Computed values

tetragonal CuMgSr [P4/nmm, No. 129] by HSE06 → lowest zone-center optical phonon frequency (negative if imaginary) 80.49 cm-1
rhombohedral As4Ga5Sb [R3m, No. 160], using the In5As4Sb cell parameters by r2SCAN → lowest zone-center optical phonon frequency (negative if imaginary) 39.61 cm-1
GeSi8C [R3m], at 4 GPa by PBEsol → lowest zone-center optical phonon frequency (negative if imaginary) 64.61 cm-1
tetragonal Cu4HfIn2Ti [P4/mmm, No. 123] by PET-OMat-S (machine-learned potential) → lowest zone-center optical phonon frequency (negative if imaginary) 54.34 cm-1
trigonal Rh9Ta2Zr [P-3m1, No. 164], under uniaxial strain of -1% in the [11-20] direction by PBEsol → lowest zone-center optical phonon frequency (negative if imaginary) 101.2 cm-1
ScAu4 [I4/m] by MACE-MPA-0 (machine-learned potential) → lowest zone-center optical phonon frequency (negative if imaginary) 60.58 cm-1
stibnite antimony sulfide [Pnma, No. 62] by PET-OMat-S+D3(BJ) (machine-learned potential) → lowest zone-center optical phonon frequency (negative if imaginary) 28.13 cm-1
AuAgCl6 [R-3] by CHGNet 0.3.0 (machine-learned potential) → lowest zone-center optical phonon frequency (negative if imaginary) -86.98 cm-1